{"formula": "La-doped tetragonal (P42/nmc) Hf0.5Zr0.5O2 with La on 6.25% of cation sites and compensating vacancies on 1.56% of O sites", "case": "film constrained in plane to the (001) net of the polar phase, biaxially strained by -2%, own lowest-energy orientation, alloy modeled by one Hf15Zr15La2O63 SQS", "xc": "LDA", "remark": "not checked against measurements", "computed energy band gap (counting any defect levels) [eV]": 3.89}
{"formula": "sinoite (disilicon dinitride oxide)", "case": "Cu_i migration, path: the lowest for long-range travel along one line, charge +1", "xc": "r2SCAN", "remark": "a rival form or path lies close; it may have changed its form; not checked against measurements", "migration energy at +2% biaxial strain in the (001) plane [eV]": 0.135}
{"formula": "clean Ru(0001)", "case": "reaction Ru(cymene)(chd) → C16H21Ru* + H* (by C-H scission; Ru(cymene)(chd) = (1,3-cyclohexadiene)(p-cymene)ruthenium) at a full inhibitor layer of acetylacetone (enol) (bound by Hacac → C5H7O2* + ½ H2; 2.5 per nm²), simulation cell cross-section 1.57 nm²", "xc": "rev-vdW-DF2//r2SCAN+rVV10", "remark": "not checked against measurements; the inhibitors move aside, over an unknown barrier", "ΔETS (vs. separated reactants) [eV]": 1.22, "surface reaction barrier starting from the adsorbed state [eV]": 2.12, "ΔETS = ETS(with inhibitor) − ETS(without inhibitor), best site on each surface [eV]": 3.05}
{"formula": "gas-phase DEA pathway from GeF4(PH3) to F plus a GeF3(PH3)⁻ ion consisting of weakly bound subunits", "xc": "B2GP-PLYP-D3(BJ)//ωB97X-D3(BJ)", "remark": "not checked against measurements", "reaction threshold energy from thermochemistry at 0 K [eV]": 1.44}
{"formula": "gas-phase reaction B(NMe2)2(OH) → B(NMe2)(OH) + NMe2", "xc": "a collision-limit estimate on CCSD(T)//PBE0-D3(BJ)", "remark": "not checked against measurements", "log10 of an upper bound on the high-pressure rate constant in s⁻¹ at 200 °C": -30.5, "log10 of an upper bound on the high-pressure rate constant in s⁻¹ at 300 °C": -21.7, "log10 of an upper bound on the high-pressure rate constant in s⁻¹ at 400 °C": -15.5}
{"formula": "N at the Ir(111)/α-quartz SiO2(0001) coincidence interface with O-terminated SiO2", "case": "one impurity atom per 0.83 nm², near-coincidence match of 13:4 surface cells, in-plane rotation 13.9°, misfit accommodated by straining SiO2 -0.4% and -0.4%", "xc": "r2SCAN", "remark": "this method missed its lab check; an idealized interface, with no sites tried inside the SiO2; the partner has distorted; the fracture surfaces are metastable; the bare oxygen-rich face may have a lower form", "change in Griffith work of interfacial separation per solute atom (Rice-Wang, negative if embrittling), solute on the iridium fracture surface [eV]": -1.02, "change in work of separation per unit area (solute on the Ir fracture surface) [J/m²]": -0.20}
{"formula": "zinc-blende GeSi", "sg": "F-43m", "case": "substitutional S on the Ge site, μi = μi(pure element) for every species", "xc": "HSE06", "remark": "not checked against measurements", "formation energy with the Fermi level at midgap [eV]": 1.73, "most stable charge state with the Fermi level at midgap [e]": 1, "ΔEf(q = +2) with the Fermi energy at the VBM [eV]": 0.80, "ΔEf(q = +1) with the Fermi energy at the VBM [eV]": 1.19, "ΔEf(q = 0) with the Fermi energy at the VBM [eV]": 1.94}
{"formula": "RuAl (CsCl prototype), Σ3 (112)[1-10] symmetric tilt grain boundary, Si on Ru site", "case": "solute replacing Ru at 1.3 Å from the GB plane, coverage of 1 atom per 0.87 nm²", "xc": "r2SCAN", "remark": "not checked against measurements; the host has moments that may be an artifact", "solute segregation energy, referenced to a substitutional site in bulk RuAl (negative values favour segregation) [eV]": -0.85}
{"formula": "a-InGaZnO4 cooled at a rate of 270 × 10¹² K/s", "case": "Zn atom (neighbours O at 1.93, 1.97 and 1.98 Å; nearest metal Ga at 2.93 Å; 1.94 Å from the defect) at an O vacancy (charge +1; the missing O was bonded to 1 In and 2 Zn; nearest metals Zn at 1.9 Å, Zn at 2.0 Å, In at 2.7 Å, Ga at 3.6 Å and Zn at 3.6 Å)", "xc": "r2SCAN", "remark": "a learned potential made the glass; this form is never the stable one in HSE06", "s-orbital spin population in the atom's PAW sphere [electrons]": 0.056, "α minus β p-electron population in the atom's PAW sphere [electrons]": 0.047, "local d spin magnetization in the PAW sphere [electrons]": -0.001}
{"formula": "m-ZrO2 (space group P21/c) with uncompensated oxygen vacancies at 1.56% of oxygen sites", "case": "in-plane lattice fixed to that of the (001)-oriented polar phase under 0% biaxial strain, own lowest-energy orientation, Zr32O63 supercell", "xc": "PBEsol", "remark": "not checked against measurements", "minimum pseudocubic lattice parameter [Å]": 5.051, "intermediate pseudocubic lattice parameter [Å]": 5.255, "longest edge of the pseudocubic cell [Å]": 5.272}
{"formula": "clean Mo(110)", "case": "reaction InMe3 → InMe2* + Me* (InMe3 = trimethylindium) at a full inhibitor layer of butanethiol (bound by BuSH → C4H9S* + ½ H2; 5.9 per nm²), less one molecule per cell,, supercell area 1.54 nm², p_gas = 10 Pa", "xc": "transition-state theory on rev-vdW-DF2//r2SCAN+rVV10", "remark": "not checked against measurements; from a constrained structure, not a true saddle; other bonds change too; the inhibitors move aside, over an unknown barrier; the top may be a constrained point on the way into the layer; with estimated vibrations", "log10 of the rate constant of the reverse reaction in s⁻¹ at 250 °C": -3.5}
{"formula": "the gas-phase dissociation AgCl(N2) → Ag(N2) + Cl", "xc": "r2SCAN-D4//ωB97X-D3(BJ)", "remark": "not checked against measurements; a ligand is only loosely held, with no true bond", "BDE(0 K) [eV]": 3.85}
{"formula": "hydroxylated m-HfO2(-111) with 2.3 terminal and 2.3 bridging OH groups per nm²", "case": "band of the O-H stretch of hydrogen-bonded OH bonded to two Hf (the lower in wavenumber of 2 such; one mode per cell) at the reacting site after the step O-H* + WF6 → O-WF5* + HF, supercell cross-section 1.3 nm²", "xc": "PBEsol", "remark": "not checked against measurements; the product may have lower forms; rough, from few k-points", "infrared band strength per cell, summed over the two in-plane axes [km/mol]": 2100}
{"formula": "bixbyite diindium trioxide", "case": "substitutional vanadium on the In site, most favourable atomic arrangement for each defect charge", "xc": "DD-r2SCAN", "remark": "not checked against measurements", "V_rel (q = +1, EF = VBM) [Å^3]": -8.5, "relaxation volume of the defect with charge +1, electron chemical potential at the CBM [Å^3]": -2.8}
{"formula": "beta-gallium sesquioxide", "case": "substitutional Cr on the Ga site, charge +2, spin 1/2, on the Ga site with 4 O at a mean 1.84 Å, about Cs symmetry, nucleus: Ga with 6 O at 1.91 to 2.14 Å, 3.4 Å from the atom with the most spin, mean of 2 alike", "xc": "DD-PBE0 on HSE06 geometries", "nuclear quadrupole coupling constant (NQCC) of gallium-69 [MHz]": 24.3, "∫(ρ↑ − ρ↓) dV over the atom's Voronoi cell [electrons]": 0.001}
{"formula": "InF3 bulk phase", "sg": "R-3c", "case": "etch reaction InF3(s) + 3 C2H6(g) → In(C2H5)3(g) + 3 HF(g)", "xc": "RPBE//r2SCAN+rVV10", "remark": "only r2SCAN+rVV10 has a lab check's verdict", "overall reaction energy per atom removed [eV]": 4.89}
{"formula": "Pt adatom on the Si-terminated (110) surface of I4/mmm Pt2Si", "case": "ideal surface with the energetically preferred termination", "xc": "r2SCAN", "remark": "not checked against measurements", "E_f^eff at 300 °C (relative to stoichiometric bulk) [eV]": 0.73}
{"formula": "scission of chemisorbed Ni(CH2CHCH2) into adsorbed Ni and adsorbed CH2CHCH2 on Si-terminated NiSi2(111)", "xc": "harmonic transition-state theory on rev-vdW-DF2", "remark": "this method missed its lab check on barriers; the saddle is mainly another motion than the bond's breaking", "log10 of the forward rate constant in s⁻¹ at 200 °C": 3.4, "log10 of the forward rate constant in s⁻¹ at 300 °C": 5.0, "log10 of the forward rate constant in s⁻¹ at 400 °C": 6.1, "common logarithm of the rate constant of the back reaction in s⁻¹ per site, at 300 °C and unit coverages": 8.3}
{"formula": "gas-phase dissociative electron attachment e⁻ + AlCl2(OEt) → AlCl2⁻ + OEt", "xc": "r2SCAN-D4//ωB97X-D3(BJ)", "remark": "not checked against measurements; a structure keeps a stray imaginary mode", "reaction threshold energy from thermochemistry at 0 K [eV]": 2.43}
{"formula": "RhAl (rhodium aluminide)", "sg": "Pm-3m", "case": "Nb substituting for Al at the (110) antiphase boundary, displacement vector 1/2[1-11], after lateral displacement from the ideal structure", "xc": "r2SCAN", "remark": "not checked against measurements", "segregation energy at the site closest to the fault plane (negative = bound) [eV]": -1.022}
{"formula": "phosphorus substituted for silicon at the (114)[1-10] symmetrical tilt grain boundary in C11b-structured MoSi2", "case": "one solute per 0.81 nm² of boundary area", "xc": "RPBE", "remark": "not checked against measurements; the fracture surfaces are metastable", "change in Griffith work of interfacial separation per solute atom (Rice-Wang, negative if embrittling), solute at the energetically preferred site on either fracture surface [eV]": -0.44}
{"formula": "Si(100)-(2×1), with one Cl on each dimer atom", "case": "etch step (*Si)2(*SiCl)SiCl + Cl(g) → (*Si)2SiCl2 + *SiCl• (Cl• breaking the Si-Si dimer bond), 1.18 nm² cell", "xc": "RPBE//r2SCAN+rVV10", "remark": "not checked against measurements; without the halogen atom's spin-orbit coupling", "adsorption energy before reaction (negative if bound) [eV]": -0.12, "energy of the product relative to the separated reactants [eV]": -0.74}
{"formula": "amorphous multicomponent oxide with In, Ga and Zn cations in a mole ratio of 3:1:1", "case": "O atom (bonded to 4 In; 3.00 Å from the defect) at interstitial H (charge -1; as a hydroxyl; nearest metals In at 2.4 Å, In at 2.5 Å, In at 2.9 Å, Ga at 2.9 Å and Ga at 3.3 Å)", "xc": "r2SCAN", "remark": "such values missed their lab check; a learned potential made the glass; metals trap two of the electrons, and in HSE06 such forms are almost never as stable as charge +1", "C_Q(¹⁷O) [MHz]": 4.16, "electric field gradient asymmetry parameter": 0.29}
{"formula": "•N=Si2 center near the Si3N4 interface with polar Al0.25Ga0.75N surfaces", "case": "3.3 Å into the amorphous Si3N4 from interface 1, the metal face, (0001), of Al0.25Ga0.75N against Si3N4, total charge 0, reaction: N-H + H′2 → N-H′ + HH′", "xc": "HISS + transition-state theory with a kT/h prefactor", "remark": "one path at one site in one model; not checked against measurements", "common logarithm of the forward rate coefficient in s⁻¹, with zero-point correction, at 125 °C": -13.2, "common logarithm of the forward rate coefficient in s⁻¹, with zero-point correction, at 400 °C": -2.3, "log10(k_rev/s⁻¹) with zero-point energy correction at 125 °C": -13.2, "log10(k_rev/s⁻¹) with zero-point energy correction at 400 °C": -2.3}